Simulation summary

W₂MoN₃ (Amm2, no. 38), neutral Mo antisite on the W site (Mo_W) (site 2 of 2), 30 atoms per supercell
functional: LDA
density of states within about 0.4 eV of the Fermi level: 0.537 states/eV per atom

Au2Bi (Fd-3m)
functional: PBEsol
remark: doubtful
density of states within about 0.4 eV of the Fermi level: 0.217 states/eV per atom

LuAu2In (Fm-3m), Ga substituting for In, 1 in 8
functional: PBE
density of states within about 0.4 eV of the Fermi level: 0.375 states/eV per atom

ordered Ge₁.₅Si₁.₅C (P3m1, no. 156), Sn substituting for Ge (Sn_Ge) (next to 1 Ge and 3 Si), 1 out of 12
functional: vdW-DF-cx
density of states within about 0.4 eV of the Fermi level: 0.170 states/eV per atom